Computed values

## CoKRb2H6 in No. 225
PET-OMat-S+D3(BJ) (machine-learned potential) results
remark: without LO-TO splitting
highest-frequency Γ mode without LO–TO splitting: 1805 cm^-1

## Rh2Ir(001) slab in No. 141, film thickness 17.1 Å
DFT (r2SCAN) results
N(E) within ~0.2 eV of E_F: 1.281 states/eV per atom

## NbNaKOF5(100) slab in No. 129, film thickness 8.9 Å
hybrid DFT (HSE06) results
computed lowest direct bandgap: 5.909 eV

## Hg2CdS2Se in No. 36
hybrid DFT (HSE06) results
computed maximum bandgap in the neighbourhood of the Fermi energy: 0.821 eV
computed energy separation between the highest filled and lowest empty states: 0.821 eV

## anti-CdI2-type Ti2O, substitutional W on the Ti site, on 1 of 18 sublattice sites
DFT (r2SCAN) results
N(E) within ~0.4 eV of E_F: 0.447 states/eV per atom

## chalcopyrite CdGeAs2 in No. 122, substitutional Bi on the Cd site, on 1 of 8 sublattice sites
N12 results
remark: doubtful
substitution energy E_sub: 1.44 eV

## V2Zr3C5 in No. 12, neutral Zr monovacancy (site 2 of 2), 30-atom supercell
DFT (r2SCAN) results
N(E) within ~0.4 eV of E_F: 0.273 states/eV per atom

## HfCu2Te3 in No. 2, substitutional Ag on the Cu site (next to 1 Cu, 2 Hf and 4 Te), on 1 of 8 sublattice sites
revM11 results
computed maximum bandgap in the neighbourhood of the Fermi energy: 4.944 eV
computed energy separation between the highest filled and lowest empty states: 4.944 eV

## GaMn2Ge(100) slab in No. 107, film thickness 4.1 Å
MACE-MPA-0 (machine-learned potential) results
surface energy γ: 1.47 J/m^2

## Al3Pd2Sc3Si in No. 189
DFT (PBEsol) results
atomic volume: 17.2 Å^3/atom

## Y6SbTe3S2 in C2/m, neutral Y vacancy (site 1 of 2), 36-atom cell
DFT (LDA) results
N(E) within ~0.4 eV of E_F: 0.399 states/eV per atom

## TiHf2Te6 in No. 148, neutral Te on the Ti site, pure-element reservoirs, 36-atom supercell
rVV10 results
defect formation enthalpy ΔH_f: 2.73 eV

## Ni4Co(101) slab in No. 87, film thickness 8.8 Å
HISS results
remark: doubtful: the cells may be in different spin or electronic states, so their differences needn't come from the stated change
N(E) within ~0.2 eV of E_F: 0.178 states/eV per atom
spin polarisation of the electronic states near the Fermi level: 8.84 %
largest atomic spin magnetic moment: 1.931 μ_B

## Li2O in Fm-3m, (311) surface, 18.0 Å film
DFT (PBEsol) results
conduction band minimum below the vacuum level: 1.45 eV

## ZnIrSrO5 in No. 15, neutral O monovacancy (site 1 of 3), 32-atom supercell
r2SCAN+D3(BJ) results
N(E) within ~0.4 eV of E_F: 0.338 states/eV per atom
spin polarisation of the electronic states near the Fermi level: -18.63 %
total magnetic moment per cell: 5.988 μ_B
largest atomic spin magnetic moment: 0.866 μ_B

## Mg6MnGa2, (10-10) film, about 14 Å thick (on the ordered crystal's own axes)
DFT (LDA) results
remark: not the ground state
work function φ: 4.04 eV